Simulation summary

Calculations on the reaction [C6H5O]* + Ru(EtCp)2 → EtCp* + [C6H5O]Ru(EtCp) (Ru(EtCp)2 = bis(ethylcyclopentadienyl)ruthenium) at a full inhibitor layer of phenol (bound by phenol + OH* → C6H5O* + H2O; 4.1 per nm²) on amorphous SiO2 with 4.1 OH per nm² (1.45 nm² cell, gas at 10 Pa) with transition-state theory on optB88-vdW//r2SCAN+rVV10 (remark: not checked against measurements; from a constrained structure, not a true saddle; one patch of a glass that a learned potential made; the final products' energy is unknown; the slab has a lower form; with estimated vibrations) yield a log10(r_net / s⁻¹) per site at 150 °C, competing reactions neglected of -58.3, a log10(r_net / s⁻¹) per site at 250 °C, competing reactions neglected of -47.8 and a log10(r_net / s⁻¹) per site at 350 °C, competing reactions neglected of -40.7.
Calculations on H2O adsorbed on a full inhibitor layer of butyl(dimethylamino)dimethylsilane (bound by SiMe2(nBu)(NMe2) → SiC8H20N* + ½ H2; 1.3 per nm²) on bare Cu(111) surface (in-plane cell area 1.48 nm², pressure of the gas 10 Pa) with transition-state theory on r2SCAN+rVV10 (remark: this method missed its lab check on layers' densities and losses) yield a log10 of the equilibrium fractional coverage by the intact molecule at 250 °C, ignoring reactions of -5.6.
With r2SCAN+rVV10, we obtain for the reaction C2H5S2* → C2H4 + HS* + S* at a full inhibitor layer of 1,2-ethanedithiol (bound by ethanedithiol → C2H5S2* + ½ H2; 3.4 per nm²) on bare TiN(100) (1.78 nm² cell) (remark: this method missed its lab check on layers' densities and losses; a structure isn't fully relaxed; the reference surface relaxed to a lower form) an activation energy of 1.71 eV.
Calculations on MoO2Cl2 adsorbed on a full inhibitor layer of pyridine (bound by pyridine → C5H4N* + ½ H2; 4.6 per nm²) on bare Mo(110) surface (in-plane cell area 1.54 nm², pressure of the gas 10 Pa) with transition-state theory on rev-vdW-DF2//r2SCAN+rVV10 (remark: not checked against measurements; it binds more strongly between the inhibitors; the adsorbed precursor is ionized, so this holds only at about one per cell; with estimated vibrations) yield a log10 of the equilibrium fractional coverage by the intact molecule at 400 °C, ignoring reactions of -5.6.